Computed values

Negative charge carriers (e⁻) in Mg2CdZnO4 (magnesium cadmium zinc oxide) (I-42m) was studied in r2SCAN + SOC, where its S at carrier concentration 1e+18 cm⁻³ and T = 900 K equals -476 μV K⁻¹, its S at carrier concentration 1e+19 cm⁻³ and T = 900 K equals -281 μV K⁻¹ and its S at carrier concentration 1e+20 cm⁻³ and T = 900 K equals -114 μV K⁻¹.